Substitutional Si on the Se site (Si_Se) in Ge4 S3 Se1 [P-1] (ordered phase of the alloy) was studied in HSE06, where its nearest-neighbour Si–S distance, charge state +4 equals 2.19 Å, its off-centre displacement of the Si atom at charge +4 equals 2.26 Å, its nearest-neighbour Si–S distance, charge state +2 equals 2.24 Å, its off-centre displacement of the Si atom at charge +2 equals 1.10 Å, its nearest-neighbour Si–S distance, charge state +1 equals 2.26 Å and its off-centre displacement of the Si atom at charge +1 equals 1.04 Å.